Calculated properties

- GaAlP₂ (space group R3m, No. 160): BLYP (remark: doubtful: it includes the strain energy of another functional's geometry) formation energy from the elements -0.65 eV atom⁻¹
- Co5Rh (space group Pmm2): DFT-r2SCAN formation energy from the elements 0.01 eV atom⁻¹
- GeSnN₂ (space group R-3m, No. 166): DFT-PBE formation energy from the elements 0.62 eV atom⁻¹
- CoCuGa₆ (space group P-6m2, No. 187): DFT-PBEsol formation energy from the elements -0.04 eV atom⁻¹
- TiNb (space group Pmmn, No. 59): DFT-r2SCAN formation energy from the elements 0.08 eV atom⁻¹
- GeSiO₄ (space group Cmmm, No. 65): AM05 (remark: doubtful: it includes the strain energy of another functional's geometry) formation energy from the elements -2.14 eV atom⁻¹
- CuBiNF (space group P3m1, No. 156): MS2 formation energy from the elements -0.06 eV atom⁻¹
- MgZnO₂ (space group Cm, No. 8), Cm order with 44% unlike pairs: WC formation energy from the elements -2.12 eV atom⁻¹